Computed values

- tetragonal As2 Nb1 Sn2 Ti1 in P4mm, tetragonal, (001)-plane biaxial strain: +4.5%: PBEsol density of states within about 0.2 eV of the Fermi level 0.485 states/eV per atom, energy relative to the unstrained cell 55.52 meV/atom, mean in-plane stress, positive in tension 9.020 GPa